Calculated properties

Q: What does ωB97M-V//ωB97X-D3(BJ) give for the gas-phase ion-pair formation e⁻ + BMe2(SiMe3) → BMe2⁺ + SiMe3⁻ + e⁻ (remark: not checked against measurements)?
A: The 0 K thermochemical threshold energy is 8.66 eV.

Q: What does B2GP-PLYP-D3(BJ)//ωB97X-D3(BJ) give for the gas-phase dissociative ionization e⁻ + TiCl3(Me-amd) → TiCl3⁺ + Me-amd + 2 e⁻ (Me-amd: N,N'-dimethylacetamidinato) (remark: not checked against measurements)?
A: The 0 K thermochemical threshold energy is 12.69 eV.

Task: estimate the PBE0-D3(BJ)//ωB97X-D3(BJ) result for the gas-phase dissociative electron attachment e⁻ + GaMe3(thf) → GaMe3⁻ + THF (thf: tetrahydrofuran) (remark: not checked against measurements).
Answer: 0 K thermochemical threshold energy 0.69 eV

Task: estimate the r2SCAN-D4//ωB97X-D3(BJ) result for the gas-phase dissociative ionization e⁻ + AsMe2(NiPr2) → AsMe(NiPr2) + CH3⁺ + 2 e⁻ (remark: not checked against measurements).
Answer: 0 K thermochemical threshold energy 12.50 eV

Task: estimate the CCSD(T)//ωB97X-D3(BJ) result for the gas-phase dissociative electron attachment e⁻ + VCl3(OEt) → VCl2(OEt) + Cl⁻ (remark: not checked against measurements; some of this molecule's thresholds have a large triples correction).
Answer: 0 K thermochemical threshold energy -0.24 eV

Task: estimate the B2GP-PLYP-D3(BJ)//ωB97X-D3(BJ) result for the gas-phase ion-pair formation e⁻ + ZrF(NMe2) → ZrF⁻ + NMe2⁺ (rearranged) + e⁻ (remark: not checked against measurements; a ground state's spin is unsure; spin-contaminated).
Answer: 0 K thermochemical threshold energy 8.93 eV

Q: What does CCSD(T)//ωB97X-D3(BJ) give for the gas-phase dissociative ionization e⁻ + Al(MeCp)Me2 → AlMe2⁺ + MeCp + 2 e⁻ (remark: not checked against measurements)?
A: The 0 K thermochemical threshold energy is 9.56 eV.

Q: What does r2SCAN-D4//ωB97X-D3(BJ) give for the gas-phase dissociative electron attachment e⁻ + NbCl5(OMe2) → NbCl5⁻ + Me2O (remark: not checked against measurements)?
A: The 0 K thermochemical threshold energy is -2.24 eV.

Q: What does B2GP-PLYP-D3(BJ)//ωB97X-D3(BJ) give for the gas-phase dissociative ionization e⁻ + LaCl3(thf) → LaCl2(thf) + Cl⁺ + 2 e⁻ (thf: tetrahydrofuran) (remark: not checked against measurements)?
A: The 0 K thermochemical threshold energy is 18.53 eV.

Task: estimate the CCSD(T)//ωB97X-D3(BJ) result for the gas-phase dissociative ionization e⁻ + SiCl2(NHtBu) → SiCl(NHtBu) + Cl⁺ + 2 e⁻ (remark: not checked against measurements).
Answer: 0 K thermochemical threshold energy 15.52 eV

Q: What does CCSD(T)//ωB97X-D3(BJ) give for the dissociation of an isolated CrOCl4 molecule into CrCl4 and O⁻ upon capture of a free electron (remark: not checked against measurements; some of this molecule's thresholds have a large triples correction)?
A: The 0 K thermochemical threshold energy is 0.94 eV.

Q: What does r2SCAN-D4//ωB97X-D3(BJ) give for the gas-phase dissociative ionization e⁻ + SbH2(SMe) → SbH2 + SMe⁺ (rearranged) + 2 e⁻ (remark: not checked against measurements)?
A: The 0 K thermochemical threshold energy is 10.26 eV.

Task: estimate the ωB97M-V//ωB97X-D3(BJ) result for the gas-phase dissociative electron attachment e⁻ + TeMe(NiPr2) → Te(NiPr2)⁻ + CH3 (remark: not checked against measurements).
Answer: 0 K thermochemical threshold energy 0.54 eV

Q: What does ωB97M-V//ωB97X-D3(BJ) give for the gas-phase dissociative ionization e⁻ + MnCp(CO)(NH3) → MnCp(CO) + NH3⁺ + 2 e⁻ (remark: not checked against measurements; a ground state's spin is unsure)?
A: The 0 K thermochemical threshold energy is 10.65 eV.

Q: What does CCSD(T)//ωB97X-D3(BJ) give for the gas-phase dissociative electron attachment e⁻ + Sb(tBu)Cl2 → Sb(tBu)Cl + Cl⁻ (remark: not checked against measurements)?
A: The 0 K thermochemical threshold energy is -0.04 eV.

Q: What does ωB97M-V//ωB97X-D3(BJ) give for the gas-phase dissociative electron attachment e⁻ + Sb(tBu)Cl2 → Sb(tBu)Cl⁻ + Cl (remark: not checked against measurements)?
A: The 0 K thermochemical threshold energy is 1.99 eV.

Task: estimate the CCSD(T)//ωB97X-D3(BJ) result for the gas-phase dissociative ionization e⁻ + TiH(NHMe)3 → TiH(NHMe)2 + NHMe⁺ (rearranged) + 2 e⁻ (remark: not checked against measurements).
Answer: 0 K thermochemical threshold energy 9.85 eV

Task: estimate the PBE0-D3(BJ)//ωB97X-D3(BJ) result for the gas-phase dissociative ionization e⁻ + NbF5(PMe3) → NbF4(PMe3) + F⁺ + 2 e⁻ (remark: not checked against measurements).
Answer: 0 K thermochemical threshold energy 22.68 eV

Q: What does CCSD(T)//ωB97X-D3(BJ) give for the gas-phase reaction e + CoCl(CO)3 → CO⁺ + CoCl(CO)2 + 2e (remark: not checked against measurements; some of this molecule's thresholds have a large triples correction; a ground state's spin is unsure)?
A: The 0 K thermochemical threshold energy is 15.05 eV.

Task: estimate the r2SCAN-D4//ωB97X-D3(BJ) result for the gas-phase dissociative ionization e⁻ + ScH(tBu)2 → ScH(tBu) + tBu⁺ + 2 e⁻ (remark: not checked against measurements).
Answer: 0 K thermochemical threshold energy 9.21 eV

Task: estimate the r2SCAN-D4//ωB97X-D3(BJ) result for the gas-phase dissociative electron attachment e⁻ + BMe2(NC4H8) → BMe2 + NC4H8⁻ (ligand: pyrrolidino) (remark: not checked against measurements).
Answer: 0 K thermochemical threshold energy 4.46 eV

Task: estimate the r2SCAN-D4//ωB97X-D3(BJ) result for the gas-phase dissociative ionization e⁻ + P(OH)(OiPr)2 → P(OiPr)2⁺ + OH + 2 e⁻ (remark: not checked against measurements).
Answer: 0 K thermochemical threshold energy 10.34 eV

Task: estimate the B2GP-PLYP-D3(BJ)//ωB97X-D3(BJ) result for the gas-phase dissociative electron attachment e⁻ + Ti(OMe)4(OMe2) → Ti(OMe)4⁻ + Me2O (remark: not checked against measurements).
Answer: 0 K thermochemical threshold energy 0.24 eV

Task: estimate the CCSD(T)//ωB97X-D3(BJ) result for the gas-phase dissociative electron attachment e⁻ + WI6 → WI5⁻ + I (remark: not checked against measurements; a large triples correction; the neutral has a lower form).
Answer: 0 K thermochemical threshold energy -3.14 eV

Task: estimate the B2GP-PLYP-D3(BJ)//ωB97X-D3(BJ) result for the gas-phase dissociative ionization e⁻ + InMe2(iPr-amd) → InMe(iPr-amd)⁺ + CH3 + 2 e⁻ (iPr-amd: N,N'-diisopropylacetamidinato) (remark: not checked against measurements).
Answer: 0 K thermochemical threshold energy 7.98 eV

Q: What does PBE0-D3(BJ)//ωB97X-D3(BJ) give for the gas-phase ion-pair formation e⁻ + TeH(OtBu) → TeH⁻ + OtBu⁺ (rearranged) + e⁻ (remark: not checked against measurements)?
A: The 0 K thermochemical threshold energy is 5.90 eV.

Task: estimate the CCSD(T)//ωB97X-D3(BJ) result for the gas-phase dissociative ionization e⁻ + LaCl2(NMe2) → LaCl2 + NMe2⁺ (rearranged) + 2 e⁻ (remark: not checked against measurements).
Answer: 0 K thermochemical threshold energy 9.54 eV

Task: estimate the ωB97M-V//ωB97X-D3(BJ) result for the gas-phase dissociative electron attachment e⁻ + LaCl2(OEt) → LaCl2⁻ + OEt (remark: not checked against measurements; a structure keeps a stray imaginary mode).
Answer: 0 K thermochemical threshold energy 3.74 eV

Task: estimate the PBE0-D3(BJ)//ωB97X-D3(BJ) result for the gas-phase ion-pair formation e⁻ + V(NMe2)2 → V(NMe2)⁻ + NMe2⁺ (rearranged) + e⁻ (remark: not checked against measurements).
Answer: 0 K thermochemical threshold energy 8.52 eV

Task: estimate the CCSD(T)//ωB97X-D3(BJ) result for the gas-phase ion-pair formation e⁻ + SnMe3(NHMe) → SnMe2(NHMe)⁺ + CH3⁻ + e⁻ (remark: not checked against measurements).
Answer: 0 K thermochemical threshold energy 8.87 eV

Task: estimate the ωB97M-V//ωB97X-D3(BJ) result for the gas-phase dissociative electron attachment e⁻ + Y(iPr)Cl2 → Y(iPr)Cl + Cl⁻ (remark: not checked against measurements).
Answer: 0 K thermochemical threshold energy 1.86 eV

Task: estimate the r2SCAN-D4//ωB97X-D3(BJ) result for the formation of Cl⁻ and neutral TiCl3(py) by DEA to TiCl4(py) in the gas phase (py: pyridine) (remark: not checked against measurements).
Answer: 0 K thermochemical threshold energy -0.13 eV